Computed values

optB86b-vdW gives a neutral missing gallium atom in Ag2GaGeTe4 (I-4) (32-atom cell, chemical potentials of the pure elements) (remark: doubtful: it includes the strain energy of another functional's geometry) an E_f of 0.31 eV. BEEF-vdW predicts that a neutral P vacancy (site 1 of 5) in InGa6P5As2 (R3m) (42-atom cell, from the pure elements) (remark: doubtful: it includes the strain energy of another functional's geometry) has an E_f of 3.13 eV. PBEsol gives a neutral missing phosphorus atom in BaSrPBr (R3m) (28-atom cell, chemical potentials of the pure elements) an E_f of 3.09 eV. SevenNet-0 (machine-learned potential) predicts that a neutral missing platinum atom in D019 Co3Pt (P63/mmc) (24-atom supercell, Pt-rich conditions) has an E_f of 1.66 eV. optB88-vdW gives neutral antisite niobium on the zirconium sublattice (next to 1 C and 5 N) in Zr5NbCN5 (P4/mmm) (48-atom cell, chemical potentials of the pure elements) (remark: doubtful: it includes the strain energy of another functional's geometry) an E_f of 1.47 eV. PET-OMAD-S (machine-learned potential) predicts that a neutral missing scandium atom in ScNi4Cu (F-43m) (24-atom cell, chemical potentials of the pure elements) has an E_f of 4.95 eV. PBEsol gives a neutral Cu vacancy (next to 3 As) in Ca2Cu2AsSb (P-6m2) (24-atom cell, from the pure elements) an E_f of 0.05 eV. r²SCAN+SOC gives neutral antisite niobium on the ruthenium sublattice (next to 4 Al, 3 Nb and 1 Ti) in Ti2NbRu6Al3 (P-3m1) (36-atom cell, chemical potentials of the pure elements) (remark: doubtful: it includes the strain energy of another functional's geometry) an E_f of 1.76 eV. r²SCAN+rVV10 gives a neutral missing antimony atom (site 1 of 3) in In4AsSb3 (Pm) (32-atom cell, chemical potentials of the pure elements) an E_f of 2.53 eV. AM05 predicts that a neutral Ag vacancy in Pd4Ag (R-3m) (35-atom cell, Pd-rich) (remark: doubtful: it includes the strain energy of another functional's geometry) has an E_f of 1.49 eV. LDA predicts that a neutral missing lead atom in K2PbZrTe4 (P2/m) (32-atom cell, chemical potentials of the pure elements) (remark: doubtful: it includes the strain energy of another functional's geometry) has an E_f of 2.53 eV. r²SCAN+D3(BJ)-ATM predicts that a neutral Ag-on-As antisite in Ag2ZnAsS4 (I-4) (32-atom cell, from the pure elements) has an E_f of -0.09 eV. optB88-vdW gives a neutral Ag interstitial in Au2Ag (I41/amd) (24-atom cell, Ag-rich) (remark: doubtful: it includes the strain energy of another functional's geometry) an E_f of 4.73 eV. r²SCAN+SOC gives a neutral interstitial nitrogen atom in Pd6AgBi (P4/mmm) (32-atom cell, chemical potentials of the pure elements) (remark: doubtful: it includes the strain energy of another functional's geometry) an E_f of 2.28 eV. HSE06 gives a neutral missing silicon atom (site 7 of 11) in Ge5Si11 (P3m1) (64-atom supercell, Si-rich conditions) (remark: doubtful: it includes the strain energy of another functional's geometry) an E_f of 2.98 eV. r²SCAN predicts that neutral antisite potassium on the sodium sublattice in KNaS (P4/nmm) (24-atom cell, chemical potentials of the pure elements) has an E_f of 0.59 eV. PET-OMat-S (machine-learned potential) gives a neutral missing indium atom in InAlPSb (P3m1) (36-atom cell, chemical potentials of the pure elements) an E_f of 0.52 eV. SCAN+rVV10 gives a neutral missing boron atom in Y3Fe2B2N3 (I4/mmm) (50-atom cell, chemical potentials of the pure elements) (remark: doubtful: it includes the strain energy of another functional's geometry) an E_f of 2.69 eV. PBEsol predicts that a neutral As-on-P antisite (site 5 of 6) in Ga2Al2P3As (P1) (32-atom cell, from the pure elements) has an E_f of 0.27 eV. PET-OMat-S (machine-learned potential) predicts that neutral antisite boron on the platinum sublattice (3-fold site) in Pt9Cu3B5 (P-62m) (34-atom cell, chemical potentials of the pure elements) has an E_f of 2.44 eV. PBEsol predicts that a neutral missing aluminum atom in Sr3NiAl3Ge2 (P31m) (27-atom cell, chemical potentials of the pure elements) has an E_f of 1.37 eV. r²SCAN+D3(BJ) gives a neutral missing selenium atom (site 1 of 4) in SnPtSe4 (P-3m1) (48-atom cell, chemical potentials of the pure elements) an E_f of 2.20 eV. r²SCAN gives a neutral missing magnesium atom in MgSc2Hf (R-3m) (36-atom cell, chemical potentials of the pure elements) an E_f of 1.67 eV. r²SCAN+rVV10 gives a neutral missing manganese atom (next to 2 Co, 9 Ni and 1 Pt) in Mn3Co2Pt2Ni5 (Pm) (24-atom cell, chemical potentials of the pure elements) (remark: doubtful: it includes the strain energy of another functional's geometry) an E_f of 3.11 eV. LDA predicts that a neutral missing carbon atom (next to 3 Si and 1 Sn) in SnSi5C2Ge4 (P1) (24-atom cell, chemical potentials of the pure elements) (remark: doubtful: it includes the strain energy of another functional's geometry) has an E_f of -2.07 eV. r²SCAN gives neutral antisite cobalt on the iron sublattice in FeCoHfSi2 (I-4m2) (25-atom cell, chemical potentials of the pure elements) an E_f of -0.62 eV. r²SCAN predicts that a neutral missing nickel atom (site 2 of 3) in RuCo2Ni3Al6 (I4mm) (24-atom cell, chemical potentials of the pure elements) has an E_f of 1.66 eV. PBEsol predicts that a neutral missing palladium atom (11-fold site) in NbPd5Zn (P4/mmm) (28-atom cell, chemical potentials of the pure elements) has an E_f of 1.97 eV. TM predicts that a neutral interstitial nitrogen atom in La2Ag2SiSn (P3m1) (24-atom cell, chemical potentials of the pure elements) (remark: doubtful: it includes the strain energy of another functional's geometry) has an E_f of -1.07 eV. HSE06 gives neutral antisite calcium on the magnesium sublattice in BaCaMgZn (F-43m) (32-atom cell, chemical potentials of the pure elements) (remark: doubtful: it includes the strain energy of another functional's geometry) an E_f of 0.64 eV. r²SCAN+rVV10 predicts that a neutral missing tellurium atom (next to 3 Ta) in HfTaS2Te2 (P3m1) (24-atom cell, chemical potentials of the pure elements) has an E_f of 1.66 eV. optB88-vdW predicts that a neutral Ge vacancy (site 2 of 12) in Ge6C (R3m) (42-atom cell, C-rich) (remark: doubtful: it includes the strain energy of another functional's geometry) has an E_f of 1.20 eV.